Calculated properties

When monoclinic Sr₅RhAu₂ [C2/c] is calculated with DFT (r2SCAN), the density of states at the Fermi level with spin-orbit coupling is 0.53 per eV per atom.
We ran DFT (r2SCAN) on orthorhombic Ca₂Pt₉Al₁₆ [Immm] and found that its density of states at the Fermi level with spin-orbit coupling is 0.29 per eV per atom and its binding energy per atom relative to free atoms (SOC included) is 5.00 eV per atom.
When trigonal Ca₂PtZn₆ [P3̄m1] is calculated with DFT (r2SCAN), the density of states at the Fermi level with spin-orbit coupling is 0.37 per eV per atom and the binding energy per atom relative to free atoms (SOC included) is 2.43 eV per atom.
When orthorhombic Mg₂NiAu₈ [Immm] is calculated with DFT (r2SCAN), the density of states at the Fermi level with spin-orbit coupling is 0.37 per eV per atom.